Simulation summary

| Compound | System | Functional | Remark | Result |
|---|---|---|---|---|
| non-crystalline SrTiO$_{3}$ | reaction Sr-O + HF → Sr-F + H-O of one molecule with one Sr-O bond, at one 2.54 Å bond picked for a low product, with the attacked Sr bonded to 7 O, and the leaving O to 1 Ti and 3 Sr at angles of 100°, 104° and 146° to the bond | rev-vdW-DF2 on r²SCAN+rVV10 geometries | the same calculation in r2SCAN+rVV10 missed its lab check on reaction energies; a learned potential made the glass; other bonds change too; the search is unsure in glasses with a metal; the molecule falls apart with no barrier; the attacked bond doesn't fully break | reaction energy ΔE referenced to the isolated molecule and the bare glass, negative if favorable -1.89 eV |
| α-cristobalite SiO$_{2}$(101) with 4.9 Q3 silanols (single Si-OH) per nm² | reaction O-Ta(NMe2)4* + OH → O-Ta(NMe2)3(OH)* + NMe2 (ligand's substitution by a radical; following O-H* + Ta(NMe2)5 → O-Ta(NMe2)4* + HNMe2; the grafted Ta is bonded to one O of the surface), 1.63 nm² cell | r²SCAN+rVV10 | not checked against measurements | reaction energy ΔE, separated reactants → separated products -1.75 eV; energy of the adsorbed products relative to the separated reactants, before desorption -2.02 eV; desorption energy E$_{des}$ (gaseous product) 0.27 eV |
| loss of one H atom from adsorbed CH$_{2}$OH to the Rh(100) surface, leaving CHOH* and H* | - | r²SCAN+rVV10//rev-vdW-DF2 | not checked against measurements | ΔE$_{rxn}$ (species adsorbed separately) -0.44 eV |
| the reaction CH3NC(CH3)NCH* → CH3CNCH* + CH3N* on Co/Si-terminated CoSi2(110) | - | rev-vdW-DF2 | not checked against measurements | ΔE$_{rxn}$ (species adsorbed separately) -0.24 eV |
| otherwise clean Ge(001)-2×1 | reaction SiH2Cl* → SiH2* + Cl* (decomposition of an adsorbed fragment; the group's Cl moves to a surface Ge atom that is bonded to its site, and its Si atom bonds to a surface Ge atom that is bonded to its site) at neighbouring atoms of two dimers in one row (Ge-SiH2Cl and Ge-Cl), 2.56 nm² cell | r²SCAN+rVV10 | not checked against measurements; the reference surface relaxed to a lower form | Δ$_{r}$E 0.28 eV; reaction energy to the product, at the best site found 0.10 eV |
| reaction Ni(tmeda)Cl2* + Al* → Ni(tmeda)Cl* + AlCl* on Al-terminated Ni2Al3(10-11) | tmeda: tetramethylethylenediamine | optB88-vdW//rev-vdW-DF2 | this method puts whole depositions too far uphill | ΔE$_{rxn}$ (species adsorbed separately) -0.27 eV |
| the reaction Al(hfac)I2* → Al(hfac)I* + I* on Al/Cu-terminated θ-CuAl2(101) | hfac: hexafluoroacetylacetonate | optB88-vdW//rev-vdW-DF2 | this method puts whole depositions too far uphill | ΔE$_{rxn}$ (species adsorbed separately) -0.74 eV |
| F-covered monoclinic HfO$_{2}$($\bar{1}$11), 18.3 F atoms/nm² | ligand transfer F* + SiF2Cl2 → Cl* + SiF3Cl, which hands Cl to a top Hf atom (originally bonded to 5 F and 3 O), 1.31 nm² cell | RPBE//r²SCAN+rVV10 | not checked against measurements; other bonds change too; the product has a lower form; the starting site has a lower form; the surface is metastable, as it has a lower form | overall reaction energy, separated reactants to separated products 1.11 eV; desorption energy of the product molecule -0.18 eV |
| InN (10$\bar{1}$0) surface, otherwise clean | reaction C2H5* + H* → C2H6(g) (recombinative desorption) at two bonded surface atoms (In-C2H5 and N-H), 1.61 nm² cell | r²SCAN+rVV10 | not checked against measurements | reaction energy to the separated products 1.69 eV; ΔE$_{rxn}$ (adsorbed products, before desorption) 1.29 eV; desorption energy E$_{des}$ (gaseous product) 0.40 eV |
| Ni(TMEDA)Cl2* + AlCl3* → Ni(TMEDA)Cl* + AlCl4* on Al-terminated NiAl(100) | tmeda: tetramethylethylenediamine | RPBE//rev-vdW-DF2 | this method puts whole depositions too far uphill | ΔE$_{rxn}$ (species adsorbed separately) 0.11 eV |
| AlHBr–Br bond-breaking step AlHBr$_{2}$* → AlHBr* + Br* on Al-terminated D023-ZrAl$_{3}$(110) | - | rev-vdW-DF2 | this method puts whole depositions too far uphill | ΔE$_{rxn}$ (species adsorbed separately) 0.13 eV |
| amorphous SiBCN with 8% H (modelled as Si28B24N54C8H10) | reaction B-N + CH3OH → B-OCH3 + H-N of one molecule with one B-N bond, at one 1.51 Å bond picked as typical, with the attacked B bonded to 2 N and 1 C, and the leaving N to 1 B and 2 Si at angles of 124° and 140° to the bond | r²SCAN+rVV10 | this method missed its lab check on reaction energies; the glass is a bond-switching model; this glass's gap and easiest reactions may be those of defects; the attacked bond doesn't fully break | reaction energy ΔE referenced to the isolated molecule and the bare glass, negative if favorable 0.04 eV |
| the reaction AlH(iPr-amd)* → Al(iPr-amd)* + H* on Al/Cu-terminated η2-CuAl(001) (axes b < c < a) | iPr-amd: N,N'-diisopropylacetamidinate | RPBE//rev-vdW-DF2 | this method puts whole depositions too far uphill | ΔE$_{rxn}$ (species adsorbed separately) 0.20 eV |
| rutile-structured SnO$_{2}$ (110) surface without adsorbates | etch step *OH + *OH → *O + H2O(g) (H2O forming from OH and a neighbouring OH; once the site has reacted with 2 HCl), 1.29 nm² cell | HSE06-D3(BJ)//r²SCAN+rVV10 | not checked against measurements; other bonds change too; sensitive to the slab's thickness; the initial surface may have a lower form | reaction energy (to the separated products, at the best site found) 2.38 eV |
| NiF2(110) | ligand transfer F* + AlCl(CH3)2 → Cl* + AlF(CH3)2, which hands Cl to a top Ni atom (originally bonded to 5 F), 1.20 nm² cell | rev-vdW-DF2//r²SCAN+rVV10 | not checked against measurements; the ligand ends on another atom | ΔE$_{rxn}$ from the most strongly bound state found to the separated products 1.92 eV |
| non-crystalline Zn$_{2}$SiO$_{4}$ | reaction Zn-O + H2 → Zn-H + H-O of one molecule with one Zn-O bond, at one 2.07 Å bond picked as typical, with the attacked Zn bonded to 5 O, and the leaving O to 1 Si and 3 Zn at angles of 96°, 117° and 121° to the bond | rev-vdW-DF2 on r²SCAN+rVV10 geometries | the same calculation in r2SCAN+rVV10 missed its lab check on reaction energies; a learned potential made the glass; other bonds change too; the search is unsure in glasses with a metal; reducing the cations instead may be far more favourable | reaction energy ΔE referenced to the isolated molecule and the bare glass, negative if favorable 1.57 eV |
| non-crystalline La$_{2}$O$_{3}$ | reaction La-O + HBr → La-Br + H-O of one molecule with one La-O bond, at one 2.41 Å bond picked as typical, with the attacked La bonded to 6 O, and the leaving O to 4 La at angles of 95°, 98° and 110° to the bond | r²SCAN+rVV10 | this method missed its lab check on reaction energies; a learned potential made the glass; other bonds change too; the search is unsure in glasses with a metal; the molecule falls apart with no barrier; the attacked bond doesn't fully break | reaction energy ΔE referenced to the isolated molecule and the bare glass, negative if favorable -1.20 eV |
| the reaction Hf(NH3)I4* → HfI4* + NH3* on Hf/N-terminated HfN(100) | - | rev-vdW-DF2 | this method puts whole depositions too far uphill | ΔE$_{rxn}$ (species adsorbed separately) -0.07 eV |
| (100) silicon with a 2×1 dimer reconstruction and every dimer atom singly F-terminated | etch step ClF(g) → Cl (on the site's own Si) + F (on a further Si and a further Si), with the surface's Si-Si parted (the first reaction of ClF near the Si-Si dimer bond of (*Si)2(*SiF)SiF), 1.18 nm² cell | HSE06-D3(BJ)//r²SCAN+rVV10 | not checked against measurements | ΔE$_{rxn}$ from isolated reactants to product -3.61 eV |
| CH$_{3}$OH + F → CH$_{3}$O + HF reaction with all species adsorbed on Pt(111) | - | optB88-vdW//rev-vdW-DF2 | not checked against measurements | ΔE$_{rxn}$ (species adsorbed separately) 0.06 eV |
| dissociation of SiF$_{4}$* into SiF$_{3}$* and F* on the Si-terminated HfSi(210) surface (lattice parameters b < c < a) | - | rev-vdW-DF2 | not checked against measurements | ΔE$_{rxn}$ (species adsorbed separately) -1.02 eV |
| dissociation of SiBr$_{2}$I$_{2}$* into SiBr$_{2}$I* and I* on the Si-terminated TiSi(210) surface (lattice parameters b < c < a) | - | r²SCAN+rVV10//rev-vdW-DF2 | not checked against measurements; an adsorbate has partly split | ΔE$_{rxn}$ (species adsorbed separately) -0.89 eV |
| Langmuir–Hinshelwood step Al(CH3)3* + WBr5* → Al(CH3)3Br* + WBr4* on W(110) | - | rev-vdW-DF2 | this method puts whole depositions too far uphill; a bond is so stretched that an adsorbate may be little more than its pieces | ΔE$_{rxn}$ (species adsorbed separately) -1.19 eV |
| ScF$_{3}$(100) at its fivefold site | ligand transfer F* + AlCl(CH3)2 → CH3* + AlFCl(CH3), which hands CH3 to a top Sc atom (originally bonded to 5 F; already with 1 CH3 in place of as many F), 1.62 nm² cell | RPBE//r²SCAN+rVV10 | not checked against measurements; other bonds change too | ΔE from separated reactants to adsorbed products, prior to desorption 0.72 eV |